Calculated properties

CrB-type ZrPd (relaxed using the r2SCAN functional, a the shortest axis and b the longest) was studied in LAK + Boltzmann transport with a constant relaxation time (remark: the same calculation in r2SCAN missed its lab check on Hall coefficients for a constant mean free path; the lattice has imaginary phonons at 295 K in one or more functionals), where its weak-field ordinary Hall coefficient at 295 K with the magnetic field along the a axis equals -7.09 ×10⁻¹⁰ m³/C, its 295 K ordinary Hall coeff. (low field, B along b, − for electrons, + for holes) equals -0.081 ×10⁻¹⁰ m³/C, its ordinary Hall coefficient R_0 in the low-field limit (T = 295 K, H ∥ c, negative for electrons) equals -4.48 ×10⁻¹⁰ m³/C and its ordinary ⟨R_H⟩ (295 K, B → 0, orientation average) equals -3.88 ×10⁻¹⁰ m³/C.

Within r²SCAN, Ru diffusion via vacancies in Ta2AlC (No. 194) (occupying the Al lattice site, associated with a missing Al atom) (remark: this method missed its lab check) is found to have an E_a for diffusion at constant c_v of 1.03 eV.

Within rev-vdW-DF2, the elementary step CH2CNC* + * → CHCNC* + H* on Ru(10-15) is found to have a d_TS(C-H), breaking bond of 1.54 Å, a magnitude of the imaginary vibrational wavenumber at the saddle point, slab kept rigid of 836 cm-1, a q_ads(TS), net Bader charge of -0.99 e and a ZPVE correction to the forward barrier height of -0.16 eV.

Within rev-vdW-DF2//r²SCAN+rVV10, the reaction Ru(EtCp)2 → Ru(EtCp)* + EtCp* (Ru(EtCp)2 = bis(ethylcyclopentadienyl)ruthenium) at a full inhibitor layer of 3-hexyne (bound by hexyne → C6H9* + ½ H2; 3.4 per nm²) on bare Co(0001) (1.47 nm² cell) (remark: not checked against measurements; a surface atom is drawn up, over an unknown barrier; from a constrained structure, not a true saddle) is found to have a ΔE_TS (vs. separated reactants) of 5.44 eV, an activation barrier relative to the adsorbed state of 6.08 eV and a ΔE_TS, inhibited minus uninhibited surface, each at its best site of 5.83 eV.

Ru at the coincidence-site interface formed by Cu(111) and 3C-SiC(-1-1-1) with C termination (one solute per 0.72 nm² of interface, lattice-matched at 13:9 surface cells with a 13.9° twist, mismatch strain of -1.4% and -1.4% taken up by SiC) was studied in r²SCAN (remark: not checked against measurements; an idealized interface, with no sites tried inside the SiC), where its energy change on moving the solute from a substitutional site in bulk Cu to the most stable segregation site equals -0.17 eV.

heavily doped Si (Fd-3m) with In substituting for 1.85% of the host atoms (9.2×10²⁰ cm⁻³) (non-SOC calculation, ordered array of neutral impurities, host at its undoped r2SCAN lattice constants) was studied in r²SCAN (remark: the same calculation in HSE06 missed its lab check), where its conductivity effective mass of the undoped host with the same number of holes in the rigid-band model equals 0.372 m₀ and its rigid-band unscreened plasma energy of the pristine host at equal hole density equals 1.85 eV.

W diffusion via vacancies in Os (No. 194) (occupying the Os lattice site, associated with a missing Os atom) was studied in PBEsol on r²SCAN geometries (remark: the same calculation in r2SCAN missed its lab check on differences between solutes), where its intrinsic diffusion activation energy (equilibrium vacancies) equals 6.74 eV and its E_a for diffusion at constant c_v equals 3.26 eV.

gaseous MoCl3(NCMe) (name: (acetonitrile)trichloromolybdenum) was studied in r²SCAN-D4//ωB97X-D3(BJ), where its doublet–quartet electronic energy gap (E_D − E_Q) equals 0.27 eV.

the gas-phase dissociative electron attachment e⁻ + SiMe4 → SiMe3 + CH3⁻ was studied in ωB97M-V//ωB97X-D3(BJ) (remark: not checked against measurements), where its thermochemical reaction threshold ΔE(0 K) equals 3.97 eV.

Within B2GP-PLYP-D3(BJ)//ωB97X-D3(BJ), the F⁻ + WO⁺ ion-pair channel of gas-phase WOF under electron impact (remark: not checked against measurements) is found to have a thermochemical reaction threshold ΔE(0 K) of 10.33 eV.

An O atom (neighbours In at 2.10 Å (which has 4 O), Zn at 2.13 Å (5 O), In at 2.27 Å (6 O), In at 2.29 Å (4 O); 3.31 Å from the defect) at an O vacancy holding one H (charge 0; as H on metal; the missing O was bonded to 2 In, 1 Ga and 1 Zn; nearest metals Zn at 1.9 Å, In at 1.9 Å, Zn at 2.7 Å, In at 2.7 Å and In at 3.5 Å) in amorphous In-Ga-Zn oxide (In:Ga:Zn = 4:1:1) was studied in LAK on r²SCAN geometries (remark: a learned potential made the glass; it may ionize in a larger cell; this form is never the stable one in HSE06), where its s contribution to the local spin moment in the PAW sphere equals 0.007 electrons and its p-electron spin moment of the atom within its PAW sphere equals 0.053 electrons.

Within PBEsol at r²SCAN's lattice, a nearest-neighbor Sc_Si–C_i pair in 4H-SiC (No. 186) (4H polytype, charge +1, Cs symmetry, local vibrational mode: the only one, mainly a stretch of C-C) is found to have a mode frequency (harmonic) of 1677 cm-1.

the gas-phase dissociative ionization e⁻ + NiF(acac) → Ni(acac)⁺ + F + 2 e⁻ (acac: acetylacetonato) was studied in B2GP-PLYP-D3(BJ)//ωB97X-D3(BJ) (remark: not checked against measurements), where its thermochemical reaction threshold ΔE(0 K) equals 11.89 eV.

a (001) superlattice of anatase TiO2 and SiO2 (1 and 1 cation planes in turn, stress-free, space group I-4m2, the ideal anatase cell's axes a ≤ b) was studied in PBEsol on r²SCAN+rVV10 geometries (remark: this method missed its lab check), where its electronic dielectric constant along a equals 4.91, its ion-clamped dielectric constant along b equals 4.91 and its clamped-ion dielectric constant in the c direction equals 5.20.

Within transition-state theory on r²SCAN+rVV10, HfCl4 adsorbed on a full inhibitor layer of benzotriazole (bound by benzotriazole → C6H5N3*; 2.0 per nm²), less one molecule per cell, on bare W(110) (1.48 nm² cell, gas at 10 Pa) (remark: not checked against measurements; with estimated vibrations) is found to have a log₁₀ of the equilibrium fractional surface coverage of the undissociated molecule at 250 °C, reactions excluded of 0.0.

Within ωB97M-V//ωB97X-D3(BJ), MnS⁺ → S⁺ + Mn (gas phase) (remark: not checked against measurements; spin-contaminated) is found to have a dissociation energy at 0 K of 5.17 eV.